compound & symmetry & system & method & remark & result \\
\hline
Hf5Sn3 & P63/mcm & (11-22) surface & r²SCAN & - & work function Φ 3.95 eV \\
CrFeCa$_{6}$N$_{6}$ & Amm2 & He in an interstitial position ($\mathrm{He_{i}}$) & r²SCAN & - & interstitial helium binding energy -0.98 eV; partial atomic volume of a single added He atom 4.9 Å³; net spin moment change of the simulation cell after inserting one helium atom 0.00 μB \\
Ti$_{9}$Sc$_{4}$C$_{11}$ & C2/m & - & r²SCAN & the magnetic order is undecided & net magnetic moment μ 0.07 μB/atom \\
LaRh2As & Cmcm & - & r2SCAN+rVV10 & - & net magnetic moment μ 0.00 μB/atom \\
AlNiLiBr$_{6}$ & P312 & - & r²SCAN & - & density 4.30 g/cc; ΔE vs. competing phases 71 meV per atom; energy of cohesion 3.11 eV atom⁻¹ \\
CoGe & P$\bar{6}$2m & dilute As impurity & r²SCAN & - & E$_{sol}$(As) -0.09 eV; E$_{sol}$(As) at the solubility limit 0.44 eV; volume change per As solute atom 0.6 Å³; enthalpy of solution at saturation relative to that from the pure element 0.53 eV \\
Ba2Ge2Te & I-42d & - & r2SCAN+rVV10 & - & ΔE$_{f}$ -1.04 eV atom⁻¹ \\
NiMnSi & Pnma & - & r²SCAN & - & V/N 12.0 Å^3/atom \\
Ru$_{3}$Y$_{5}$ & P6$_{3}$/mcm & - & GGA-PBEsol & - & ΔE$_{f}$ -0.27 eV atom⁻¹ \\
Cr3Si-type NiV$_{3}$(221) surface & - & - & r²SCAN & - & specific surface energy 2.88 J/m^2 \\
Ta$_{10}$Te$_{5}$Se$_{13}$ & Cmc2$_{1}$ & - & a learned potential, on slabs that it relaxed and DFT didn't & - & weighted surface energy ⟨γ⟩ from the Wulff construction (slabs optimised with an ML potential, not with DFT) 0.81 J/m^2; surface area share of the dominant form in the equilibrium morphology (slabs relaxed by ML potential, not DFT) 37 %; Wulff shape flatness (MLIP-relaxed slabs, no DFT relaxation) 1.63; elongation of the Wulff polyhedron based on surface slabs relaxed by a machine-learned force field instead of DFT 1.07; Wulff particle sphericity Ψ (surface slabs relaxed by a machine-learning force field, not DFT) 0.90 \\
KBa7Hf8N16 & Amm2 & - & r²SCAN & - & calculated VBM–CBM gap 0.00 eV \\